Simulation summary

r2SCAN+rVV10 gives one Ta atom on a free-standing pristine SnS2 monolayer with the octahedral 1T structure (remark: this method missed its lab check; may not be converged; a lower state that displaces an atom of the sheet isn't counted) a binding energy (at its deepest site, against the free atom, positive if bound) of 8.96 eV and an energy relative to bulk Ta (at its deepest site) of -0.65 eV. rev-vdW-DF2 on r2SCAN+rVV10 geometries predicts that one Ru atom on free-standing monolayer h-BN with a six-atom hole (one ring) (remark: the same calculation in r2SCAN+rVV10 missed its lab check) has a binding energy (at its deepest site, against the free atom, positive if bound) of 6.48 eV and an energy relative to an adatom on the pristine sheet (at its deepest site) of -5.32 eV. r2SCAN+rVV10 gives Mo (single atom) / free-standing 1L h-BN with one V_N (remark: this method missed its lab check) a binding energy (at its deepest site, against the free atom, positive if bound) of 3.62 eV, an energy relative to the free atom (at the transition state for passing through) of -0.44 eV, an energy relative to bulk Mo (at its deepest site) of 2.37 eV, an energy relative to bulk Mo (at the transition state for passing through) of 5.55 eV, an energy relative to an adatom on the pristine sheet (at its deepest site) of -3.37 eV and an energy relative to an adatom on the pristine sheet (at the transition state for passing through) of -0.19 eV. rev-vdW-DF2 on r2SCAN+rVV10 geometries predicts that one Na atom on free-standing monolayer 1H-MoSe2 with one Mo vacancy (remark: the same calculation in r2SCAN+rVV10 missed its lab check) has a binding energy (at its deepest site, against the free atom, positive if bound) of 2.40 eV, an energy relative to the free atom (at the transition state for passing through) of -1.41 eV, an energy relative to an adatom on the pristine sheet (at its deepest site) of -1.53 eV and an energy relative to an adatom on the pristine sheet (at the transition state for passing through) of -0.54 eV.